Computed values

An O atom (bonded to 3 In; 1.70 Å from the defect) at interstitial H (charge +1; as a hydroxyl; nearest metals Ga at 2.3 Å, In at 2.5 Å, In at 2.8 Å, In at 3.1 Å and Zn at 3.2 Å) in a-InGaZnO4 obtained at a quenching rate of 3 K ps⁻¹ was studied in LAK on r2SCAN geometries (remark: such values missed their lab check; a learned potential made the glass), where its ¹⁷O NMR quadrupolar coupling parameter C_Q equals -3.89 MHz.